First-principles data

With HSE06 on r2SCAN geometries, we obtain for an In atom (neighbours O at 2.02, 2.03, 2.05, 2.21 and 2.44 Å; nearest metal Ga at 3.14 Å; 4.86 Å from the defect) at an O vacancy (charge +1; the missing O was bonded to 2 In and 2 Ga; nearest metals Ga at 1.9 Å, In at 2.1 Å, Ga at 2.5 Å, In at 2.6 Å and Ga at 3.4 Å) in amorphous InGaZnO4 of low density (5.53 g/cm³) (remark: not checked against measurements; a learned potential made the glass; this method's Ga and In couplings were 30 to 70% too small in two measured radicals; the isotropic part lacks core polarization; this form is never the stable one in HSE06) an isotropic ¹¹⁵In hyperfine coupling of 119 MHz, a principal ¹¹⁵In hyperfine value (smallest in size) of 116 MHz, a principal ¹¹⁵In hyperfine value (middle in size) of 116 MHz and a principal ¹¹⁵In hyperfine value (largest in size) of 125 MHz.